DFT results

crystal, symmetry, system, theory, result
Fe2CoNi2, I4mm, -, PBEsol, net spin moment 1.6 μB per atom
MgCd2Se3, P2_1, +0.5% uniaxial strain along [010], PET-OMAD-S (machine-learned potential), cell volume per atom 28 Å³ per atom